DFT (PBEsol) predicts that Nb on Ta's site at the 1/2⟨111⟩ 71° mixed dislocation in Ta (Im-3m) (Burgers vector 1/2⟨111⟩, line along ⟨111⟩, glide plane (110), one defect per 8.5 Å of line) has a distance from Nb to its nearest atom (at the core) of 2.57 Å, a Löwdin charge of Nb (at the core) of 0.04 e, a distance of its best site from the core's centre of 3.7 Å and an excess Voronoi volume of its best site in the clean core of -1.4 %.